Computed values

Sc3ZrCo8 [R3m] by AM05 (remark: doubtful: the cells may be in different spin or electronic states, so their differences needn't come from the stated change) => electronic density of states near the Fermi level (within about 0.4 eV) 1.320 states/eV per atom
YZrP2 [R-3m], neutral native Zr interstitial, 28-atom cell by r2SCAN+D3(BJ) => electronic density of states near the Fermi level (within about 0.4 eV) 0.365 states/eV per atom
Mg2TiRh4In [P4/mmm], neutral Ti vacancy, 32-atom cell by r2SCAN+D3(BJ) => electronic density of states near the Fermi level (within about 0.4 eV) 0.375 states/eV per atom
MgPt2 [I4_1/amd] by r²SCAN => electronic density of states near the Fermi level (within about 0.4 eV) 0.426 states/eV per atom
WCo3Ni4 [I4/mmm], Mn substituting for Co (next to 4 Co and 8 Ni), 1 in 12 by vdW-DF2 => electronic density of states near the Fermi level (within about 0.4 eV) 1.131 states/eV per atom, spin polarization around the Fermi energy -26.01 %, net spin magnetisation per cell 17.75 μ_B, largest local spin magnetic moment μ_spin 3.070 μ_B
PdAu2Ag5 [Pbam], neutral Au vacancy, 32-atom cell by r2SCAN-L => electronic density of states near the Fermi level (within about 0.4 eV) 0.285 states/eV per atom
Mg5Pd6Sn [P2/m], Li substituting for Pd (next to 7 Mg, 6 Pd and 1 Sn), 1 in 12 by r2SCAN+D3(BJ)+SOC => electronic density of states near the Fermi level (within about 0.4 eV) 0.352 states/eV per atom
CaRh2Ge2 [P4/nmm] by GGA-PBEsol => electronic density of states near the Fermi level (within about 0.4 eV) 0.471 states/eV per atom
Mg2ZnGa9 [P4/mmm], Cd substituting for Mg, 1 in 4 by HSE12s => electronic density of states near the Fermi level (within about 0.4 eV) 0.326 states/eV per atom
AgCu4Sn [F-43m], Al substituting for Sn, 1 in 4 by MS-B86bl => electronic density of states near the Fermi level (within about 0.4 eV) 0.369 states/eV per atom
W3Mo5 [Pmm2], Cr substituting for Mo (site 4 of 5), 20% Cr by r2SCAN+SOC => electronic density of states near the Fermi level (within about 0.4 eV) 0.539 states/eV per atom
Ba2Mg17 [R-3m], Ca substituting for Ba, 1 in 4 by r²SCAN => electronic density of states near the Fermi level (within about 0.4 eV) 0.481 states/eV per atom
Ca3ZrTa3N8 [R-3m], neutral Ca vacancy, 30-atom cell by HISS => electronic density of states near the Fermi level (within about 0.4 eV) 0.000 states/eV per atom
LaTaGe [P4/nmm], Si substituting for Ge, 1 in 8 by r2SCAN+SOC => electronic density of states near the Fermi level (within about 0.4 eV) 0.694 states/eV per atom
BaGaSnSb3 [P2_1/m] by MS-B86bl => electronic density of states near the Fermi level (within about 0.4 eV) 0.226 states/eV per atom
Ca2La4As3N2 [I4/mmm], neutral As vacancy (8-fold site), 33-atom cell by GGA-PBEsol => electronic density of states near the Fermi level (within about 0.4 eV) 0.294 states/eV per atom